Simulation summary

Within r2SCAN+rVV10 with HSE06 band edges, Fm-3m Ni(110) on F-43m TmNiSb(110) (remark: this method failed a lab check: a barrier's change between two metals on one substrate; 4f levels left out) is found to have an n-type Schottky barrier of 0.23 eV and a p-type Schottky barrier of 0.15 eV.
a Sc$_{0.5}$Ta$_{0.5}$O$_{1.71}$N$_{0.19}$/4H-SiC gate stack was studied in r2SCAN with hybrid band edges (remark: a learned potential made the glass; this method failed a lab check: barrier for electrons), where its conduction-edge offset (Sc$_{0.5}$Ta$_{0.5}$O$_{1.71}$N$_{0.19}$ minus 4H-SiC) equals 0.262 eV.
the single-layer WS$_2$/Sn(101) interface was studied in r2SCAN+rVV10 with HSE06 band edges (remark: this method failed a lab check: a barrier's change between two contacts, against spectra), where its n-type Schottky barrier equals 0.506 eV and its p-type Schottky barrier equals 1.561 eV.
Within r2SCAN+rVV10 with HSE06 band edges, a film of Pm$\bar{3}$m TbHg(110) on F$\bar{4}$3m AlSb(110) (remark: this method failed a lab check: a barrier's change between two metals on one substrate; 4f levels left out) is found to have an n-type Schottky barrier of 0.77 eV and a p-type Schottky barrier of 0.78 eV.
Within r2SCAN+rVV10 with HSE06 band edges, a film of P4$_2$/mnm TaO$_2$(100) on Pmn2$_1$ Ag$_3$PS$_4$(010) (remark: this method failed a lab check: a barrier's change between two metals on one substrate) is found to have an n-type Schottky barrier of 1.04 eV and a p-type Schottky barrier of 1.25 eV.
Within r2SCAN+rVV10 with HSE06 band edges, a film of I4/mmm MoSi$_2$(001) on C2/m CuNbO$_3$(110) (remark: this method failed a lab check: a barrier's change between two metals on one substrate) is found to have an n-type Schottky barrier of 0.70 eV and a p-type Schottky barrier of 1.54 eV.
TiPt3 on ZnO(0001) was studied in r2SCAN with HSE06 band edges (remark: this method failed its lab check), where its n-type Schottky barrier equals -0.46 eV and its p-type Schottky barrier equals 2.96 eV.
Within r2SCAN+rVV10 with HSE06 band edges, a film of Fm$\bar{3}$m InTe(110) on I4mm BaSrTi$_2$O$_6$(100) [perovskite (110)] (remark: this method failed a lab check: a barrier's change between two metals on one substrate) is found to have an n-type Schottky barrier of 0.20 eV and a p-type Schottky barrier of 3.11 eV.
Within r²SCAN, interstitial F at the TiN(111)/4H-SiC(0001) interface (3.05·10¹⁴ at./cm²) (remark: the cell has a built-in field; an idealized interface; this method failed its lab check on Si and Ge) is found to have an electron Schottky barrier height of 2.16 eV and a Φ$_{Bp}$ of 0.44 eV.
Bi(0001) on CaMoO4(001) (scheelite structure) was studied in r2SCAN+rVV10 with HSE06 band edges, where its n-type Schottky barrier equals 0.75 eV.
Ru$_2$Si on a Si(111) substrate, with interfacial Au was studied in r2SCAN with HSE06 band edges (remark: this method failed its lab check), where its n-type Schottky barrier equals 0.72 eV and its p-type Schottky barrier equals 0.40 eV.
Within r2SCAN+rVV10 with HSE06 band edges, Bi(0001) on top of SnO$_2$(101) (rutile type) is found to have an n-type Schottky barrier of -0.16 eV.